DFT results

A (11-20) slab of rhombohedral CdHgSeTe (R3m, No. 160) (d_slab = 6.7 Å) was studied in SevenNet-0 (machine-learned potential), where its E_surf equals 0.16 J m⁻².

Within MACE-MPA-0 (machine-learned potential), a (10-11) slab of rhombohedral Fe2Ni3 (R-3m, No. 166) (d_slab = 8.5 Å) is found to have an E_surf of 2.47 J m⁻².

A (100) slab of h-TiAl2 (d_slab = 3.9 Å) was studied in DFT-PBEsol, where its E_surf equals 1.91 J m⁻².

A (001) slab of fcc Al (d_slab = 6.0 Å) was studied in r²SCAN+D4, where its E_surf equals 1.21 J m⁻². Experiment gives Al (fcc, Fm-3m) a mean surface energy of 1.1 J/m².

Within PBEsol+D3, a (11-20) slab of trigonal GaAl2N3 (P-3m1, No. 164) (d_slab = 5.8 Å) (remark: doubtful: it includes the strain energy of another functional's geometry) is found to have an E_surf of 3.17 J m⁻².

A (110) slab of tetragonal HfTiN2 (P4/mmm, No. 123) (d_slab = 4.4 Å) was studied in DFT-PBE, where its E_surf equals 1.38 J m⁻².

A (010) slab of orthorhombic WTiO4 (Cmmm, No. 65) (d_slab = 3.4 Å) was studied in optB88-vdW, where its E_surf equals 1.25 J m⁻².

Within PBEsol+U, a (110) slab of tetragonal MgZnO2 (P4/mmm, No. 123) (d_slab = 6.4 Å) (remark: doubtful: it includes the strain energy of another functional's geometry) is found to have an E_surf of 1.08 J m⁻².

Within rev-vdW-DF2, the (100) surface of WMo5 (C2/m) (3.8 Å film) (remark: doubtful: it includes the strain energy of another functional's geometry) is found to have an E_surf of 3.32 J m⁻².

A (100) slab of ThCr2Si2-type BaPd2As2 (d_slab = 6.7 Å) was studied in PET-OMat-S (machine-learned potential), where its E_surf equals 0.57 J m⁻².

A (100) slab of theta-Al2O3 (d_slab = 5.8 Å) was studied in DFT-PBE, where its E_surf equals 0.56 J m⁻². Measurements on Al2O3 (phase not stated) find a mean surface energy of 0.905 J/m² (face).

The (010) surface of FeNiB2 (P21/m) (10.6 Å film) was studied in PET-OMat-S (machine-learned potential), where its E_surf equals 2.81 J m⁻².

The (111) surface of Au (Fm-3m) (7.1 Å film) was studied in EAM (force field), where its E_surf equals 1.17 J m⁻². Measurements on Au (Fm-3m) find a mean surface energy of 1.39 J/m² (polycrystal).

The (001) surface of RuCu2 (I4/mmm) (17.5 Å film) was studied in DFT-PBE, where its E_surf equals 1.62 J m⁻².

Within DFT (LDA), a (100) slab of orthorhombic PtSi (Pnma, No. 62) (d_slab = 11.2 Å) (remark: doubtful: it includes the strain energy of another functional's geometry) is found to have an E_surf of 1.86 J m⁻².

Within PET-OMat-S (machine-learned potential), the (101) surface of Ta2Co (I4/mcm) (7.7 Å film) is found to have an E_surf of 2.61 J m⁻².